- CHC on C-precovered Ir(111) (3.9 C/nm²), simulation cell of 1.03 nm² in the surface plane: rev-vdW-DF2 (remark: the layer rearranges into a higher form than its reference, and a lower one may exist; the search may have missed a lower arrangement of the layer) shortest C-Ir distance (adsorbate C, surface Ir) 1.91 angstrom, internal C-C bond length of the adsorbate 1.34 angstrom, d(C–H) in the adsorbate 1.08 angstrom